- N at the (11-22)[1-100] symmetric tilt grain boundary in hcp Ru, interstitial, 4.23 solute atoms per nm²: r2SCAN smallest distance between an nitrogen atom and any ruthenium atom 1.90 angstrom, N solute Bader net charge -1.07 e, expansion normal to the boundary relative to the clean boundary 0.22 angstrom